When an ultrathin sheet of GaTe (uniaxial strain ε_yy = +2%, y in-plane and ⊥ shortest lattice vector) is calculated with DFT (PBEsol), the min. optical phonon freq. at Γ (imag. as negative) is 42.63 cm-1.
When ilmenite-type ZnSnO3 in R-3 is calculated with DFT-LDA, the volume per atom is 11.1 Å3/atom.